Calculated properties

- Ba2ErCu3O6 [P4/mmm]: DFT-HSE06 (remark: 4f levels left out) calculated band gap 2.41 eV
- Ti3SnO [Cmcm]: DFT-r2SCAN calculated band gap with SOC 0.00 eV
- BaPtBi2 [Cmcm]: r2SCAN+rVV10 reflectivity (450 nm) 44 %, reflectivity (550 nm) 45 %, reflectivity (633 nm) 48 %, reflectivity (650 nm) 48 %
- D019 Fe3Ga [P63/mmc]: DFT-r2SCAN d(log moment)/d(log volume) 0.65, bulk modulus −V(∂P/∂V) 152 GPa
- Ca5MnP4 [Cm]: DFT-r2SCAN volume 24.6 Å³ per atom
- Ag3PtF8 [C222]: DFT-r2SCAN saturation magnetization 0.055 T, P(EF) -85 %
- Ti8CN3 [C2/m]: DFT-r2SCAN magnetization M 0.19 μB/atom
- Zr4Ge2CN [P-3m1]: DFT-r2SCAN bare Drude plasma energy 5.04 eV, minimum unscreened ħω_p over polarizations 3.75 eV, lowest bulk plasmon energy 18.26 eV, opaque-surface solar absorptance α_sol 42 %, luminous transmittance of a 10 nm thick film 25 %, width of the hyperbolic frequency range 0.00 eV
- EuGa2(SeO3)4 [P2/m]: r2SCAN shifted to the HSE06 gap n(0) 1.88, ε∞ 3.54, RI at 589 nm 1.97, long-wavelength birefringence 0.055, 589 nm birefringence 0.083, energy at which direct absorption first reaches 1 per micrometre 2.31 eV
- BaSrZn2 [Pmc21]: DFT-r2SCAN bulk modulus B0 23 GPa
- La6Bi3Te2Se [C2/m]: r2SCAN+rVV10 formation energy per atom -1.65 eV atom⁻¹
- Mg4Ag5Zn [P4/mmm]: DFT-r2SCAN Ag 4d contribution to N(EF) in states per eV per Ag atom 0.027, Zn 3d contribution to N(EF) in states per eV per Zn atom 0.004
- Sr6N3HCl2 [P-3m1]: DFT-r2SCAN hull distance 1 meV atom⁻¹, E_coh per atom 3.88 eV atom⁻¹, crystal density 4.03 g/cc
- CaPtZnGe2 [I-4m2]: DFT-r2SCAN bare Drude plasma energy 4.94 eV, lowest bulk plasmon energy 14.98 eV, opaque-surface solar absorptance α_sol 46 %, luminous transmittance of a 10 nm thick film 34 %, width of the hyperbolic frequency range 0.00 eV, mean ε2 over 800–2500 nm (interband only, no Drude term) 24
- ScPtSn [P-62c]: DFT-r2SCAN bulk modulus B0 130 GPa
- YCo3Ni2 [P6/mmm]: DFT-r2SCAN bare Drude plasma energy 4.39 eV, minimum unscreened ħω_p over polarizations 4.25 eV, lowest bulk plasmon energy 8.73 eV, LSPR quality factor −ε′/ε″ (λ = 633 nm) 0.26, opaque-surface solar absorptance α_sol 35 %, luminous transmittance of a 10 nm thick film 20 %
- LaY12In3 [P4/mmm]: DFT-r2SCAN magnetization M 0.00 μB/atom
- Mg3In12Sn [P4/mmm]: DFT-r2SCAN ε2^inter(0.5 eV) 223, ε2^inter(0.75 eV) 134, ε2^inter(1 eV) 99, ε2^inter(1.25 eV) 56, ε2^inter(1.5 eV) 32, ε2^inter(2 eV) 13
- RbHIBr [Pm]: r2SCAN+rVV10 formation energy per atom -0.97 eV atom⁻¹
- La2AgSn [P21/m]: DFT-r2SCAN elastic stiffness constant C11 91.9 GPa, elastic stiffness constant C12 35.5 GPa, elastic stiffness constant C13 37.0 GPa, elastic stiffness constant C22 87.6 GPa, elastic stiffness constant C23 41.6 GPa, elastic stiffness constant C33 71.3 GPa
- SrGa2S4 [Fddd]: DFT-r2SCAN rate of change of the band gap with pressure -9.4 meV/GPa, calculated slope of Eg versus the natural logarithm of volume 0.39 eV, calculated derivative of the smallest direct gap with respect to ln V 0.50 eV, bulk modulus −V(∂P/∂V) 41.7 GPa
- MgRu2Si2 [P4/mbm]: DFT-r2SCAN Ru 4d contribution to N(EF) in states per eV per Ru atom 0.55, Si 3p contribution to N(EF) in states per eV per Si atom 0.15
- PbOsF6 [P-1]: DFT-r2SCAN absolute value of the spin moment μS at the Os site (SOC included) 0.94 Bohr magnetons
- Ca2Ag2Ga3 [C2/m]: DFT-r2SCAN bare Drude plasma energy 4.68 eV, minimum unscreened ħω_p over polarizations 4.56 eV, lowest bulk plasmon energy 12.08 eV, LSPR quality factor −ε′/ε″ (λ = 633 nm) 0.48, opaque-surface solar absorptance α_sol 33 %, luminous transmittance of a 10 nm thick film 26 %
- Rb2BeTiSe4 [Fddd]: r2SCAN+rVV10 volume 29.5 Å³ per atom
- C8H16Au2N8Ni [C2/m]: r2SCAN+rVV10 elastic stiffness constant C44 1.7 GPa, elastic stiffness constant C55 7.7 GPa, elastic stiffness constant C66 2.6 GPa, elastic stiffness constant C15 9.0 GPa, elastic stiffness constant C25 -4.8 GPa, elastic stiffness constant C35 -2.4 GPa
- K2Sr2NpO6 [C2/m]: DFT-r2SCAN absolute value of the spin moment μS at the Np site (SOC included) 0.95 Bohr magnetons, total spin moment (SOC included) 0.95 μB per formula unit
- LaPd2Sn2 [I4/mmm]: DFT-r2SCAN average atomic basin volume of lanthanum from Bader analysis 24.1 Å3, average atomic basin volume of palladium from Bader analysis 22.1 Å3, average atomic basin volume of tin from Bader analysis 23.7 Å3
- PdAu2Sb6 [P-31m]: r2SCAN+rVV10 volume 25.4 Å³ per atom
- NbRh [Pmma]: DFT-r2SCAN bare Drude plasma energy 5.48 eV, minimum unscreened ħω_p over polarizations 4.41 eV, lowest bulk plasmon energy 10.11 eV, LSPR quality factor −ε′/ε″ (λ = 633 nm) 0.11, opaque-surface solar absorptance α_sol 33 %, luminous transmittance of a 10 nm thick film 15 %
- NaFePO4 [Pnma]: r2SCAN+U CBM effective mass 1.20 m₀
- Na2ZnFe(PO4)2 [P21/c]: r2SCAN+U average atomic basin volume of sodium from Bader analysis 7.8 Å3, average atomic basin volume of zinc from Bader analysis 9.4 Å3, average atomic basin volume of iron from Bader analysis 10.2 Å3, average atomic basin volume of phosphorus from Bader analysis 2.8 Å3, average atomic basin volume of oxygen from Bader analysis 14.1 Å3